Calculated properties

Within rev-vdW-DF2, CH<sub>3</sub>CH(CH<sub>3</sub>)NCHCH<sub>3</sub>* on Ni/Si-terminated NiSi(111) is found to have a ZPE change on adsorption of 0.07 eV, a total net Bader charge summed over the adsorbate atoms of -1.37 e, an adsorption-induced work function change at a coverage of one adsorbate per 1.16 nm² of -0.84 eV and a highest adsorbate normal-mode frequency (harmonic approximation) of 3039 cm⁻¹.
SiI<sub>2</sub>(CH<sub>3</sub>)<sub>2</sub> adsorbed on the Mo (110) facet was studied in rev-vdW-DF2 (remark: some starts fell apart, so it may be short-lived), where its ZPE change on adsorption equals -0.02 eV, its total net Bader charge summed over the adsorbate atoms equals -0.15 e, its adsorption-induced work function change at a coverage of one adsorbate per 1.12 nm² equals -1.37 eV and its highest adsorbate normal-mode frequency (harmonic approximation) equals 3035 cm⁻¹.
Within rev-vdW-DF2, the SiH<sub>3</sub>OC(CF<sub>3</sub>)(CHC(CF<sub>3</sub>)(O)) surface species on Rh(211) (remark: some starts fell apart, so it may be short-lived) is found to have a ZPE change on adsorption of -0.04 eV, a total net Bader charge summed over the adsorbate atoms of -0.63 e, an adsorption-induced work function change at a coverage of one adsorbate per 1.78 nm² of 0.14 eV and a highest adsorbate normal-mode frequency (harmonic approximation) of 3066 cm⁻¹.
Al(CH3CH(CH2)CH3)2Cl adsorbed on Al-terminated RuAl(100) was studied in rev-vdW-DF2, where its ZPE change on adsorption equals -0.03 eV, its total net Bader charge summed over the adsorbate atoms equals -0.50 e, its adsorption-induced work function change at a coverage of one adsorbate per 1.61 nm² equals 0.02 eV and its highest adsorbate normal-mode frequency (harmonic approximation) equals 3025 cm⁻¹.
CH3NC(CH3)NCH2 adsorbed on Al/Co-terminated CoAl(110) was studied in rev-vdW-DF2, where its ZPE change on adsorption equals 0.05 eV, its total net Bader charge summed over the adsorbate atoms equals -1.44 e, its adsorption-induced work function change at a coverage of one adsorbate per 0.91 nm² equals -0.97 eV and its highest adsorbate normal-mode frequency (harmonic approximation) equals 3033 cm⁻¹.
Within rev-vdW-DF2, SiHI<sub>3</sub>* on Co/Si-terminated CoSi(100) (remark: an adsorbate has partly split; some starts fell apart, so it may be short-lived) is found to have a ZPE change on adsorption of -0.01 eV, a total net Bader charge summed over the adsorbate atoms of -0.42 e, an adsorption-induced work function change at a coverage of one adsorbate per 1.17 nm² of 0.09 eV and a highest adsorbate normal-mode frequency (harmonic approximation) of 2082 cm⁻¹.
N<sub>2</sub>H<sub>4</sub> adsorbed on the Ir (111) facet was studied in rev-vdW-DF2, where its ZPE change on adsorption equals 0.09 eV, its total net Bader charge summed over the adsorbate atoms equals 0.30 e, its adsorption-induced work function change at a coverage of one adsorbate per 1.03 nm² equals -1.64 eV and its highest adsorbate normal-mode frequency (harmonic approximation) equals 3375 cm⁻¹.
Within rev-vdW-DF2, adsorbed SiF<sub>4</sub> on Si-terminated CoSi<sub>2</sub>(111) is found to have a ZPE change on adsorption of 0.02 eV, a total net Bader charge summed over the adsorbate atoms of -0.05 e, an adsorption-induced work function change at a coverage of one adsorbate per 1.12 nm² of 0.00 eV and a highest adsorbate normal-mode frequency (harmonic approximation) of 981 cm⁻¹.
AlCpCl2 adsorbed on Al-terminated Al3Ta(110) was studied in rev-vdW-DF2, where its ZPE change on adsorption equals -0.01 eV, its total net Bader charge summed over the adsorbate atoms equals -1.12 e, its adsorption-induced work function change at a coverage of one adsorbate per 1.4 nm² equals -0.08 eV and its highest adsorbate normal-mode frequency (harmonic approximation) equals 3131 cm⁻¹.
Within rev-vdW-DF2, C<sub>2</sub>H<sub>2</sub> adsorbed on the Ru (10-15) facet is found to have a ZPE change on adsorption of 0 eV, a total net Bader charge summed over the adsorbate atoms of -0.70 e, an adsorption-induced work function change at a coverage of one adsorbate per 1.35 nm² of -0.16 eV and a highest adsorbate normal-mode frequency (harmonic approximation) of 2935 cm⁻¹.
Al(CH<sub>2</sub>CHCH<sub>2</sub>)I<sub>2</sub>* on Al/Ni-terminated NiAl(110) was studied in rev-vdW-DF2 (remark: a bond is so stretched that an adsorbate may be little more than its pieces; some starts fell apart, so it may be short-lived), where its ZPE change on adsorption equals 0.01 eV, its total net Bader charge summed over the adsorbate atoms equals -0.02 e, its adsorption-induced work function change at a coverage of one adsorbate per 0.94 nm² equals -0.42 eV and its highest adsorbate normal-mode frequency (harmonic approximation) equals 3121 cm⁻¹.
CH<sub>3</sub>CH<sub>2</sub>CH<sub>3</sub> on (110)-oriented tetragonal MoSi<sub>2</sub> with a mixed Mo/Si terminating layer was studied in rev-vdW-DF2, where its ZPE change on adsorption equals -0.01 eV, its total net Bader charge summed over the adsorbate atoms equals -0.01 e, its adsorption-induced work function change at a coverage of one adsorbate per 1.25 nm² equals -0.34 eV and its highest adsorbate normal-mode frequency (harmonic approximation) equals 3006 cm⁻¹.
Within rev-vdW-DF2, the SiCl<sub>2</sub>F<sub>2</sub>–TiSi<sub>2</sub>(131) adsorption system (Strukturbericht C54 substrate, Si/Ti termination, Miller indices in the a < b < c setting) is found to have a ZPE change on adsorption of 0.02 eV, a total net Bader charge summed over the adsorbate atoms of -0.06 e, an adsorption-induced work function change at a coverage of one adsorbate per 1.11 nm² of -0.36 eV and a highest adsorbate normal-mode frequency (harmonic approximation) of 923 cm⁻¹.
Within rev-vdW-DF2, CF2O adsorbed on Cu(111) is found to have a ZPE change on adsorption of 0.01 eV, a total net Bader charge summed over the adsorbate atoms of -0.05 e, an adsorption-induced work function change at a coverage of one adsorbate per 0.9 nm² of -0.14 eV and a highest adsorbate normal-mode frequency (harmonic approximation) of 1876 cm⁻¹.
Al(N(CH3)2)(C2H5)2 adsorbed on Al-terminated Al3Ti(110) was studied in rev-vdW-DF2 (remark: some starts fell apart, so it may be short-lived), where its ZPE change on adsorption equals 0.02 eV, its total net Bader charge summed over the adsorbate atoms equals -0.51 e, its adsorption-induced work function change at a coverage of one adsorbate per 1.4 nm² equals -0.31 eV and its highest adsorbate normal-mode frequency (harmonic approximation) equals 2996 cm⁻¹.
adsorbed CH<sub>3</sub>C(CH<sub>2</sub>)NCCH<sub>2</sub> on Si-terminated NiSi<sub>2</sub>(111) was studied in rev-vdW-DF2, where its ZPE change on adsorption equals 0.06 eV, its total net Bader charge summed over the adsorbate atoms equals -1.77 e, its adsorption-induced work function change at a coverage of one adsorbate per 1.15 nm² equals -0.52 eV and its highest adsorbate normal-mode frequency (harmonic approximation) equals 3050 cm⁻¹.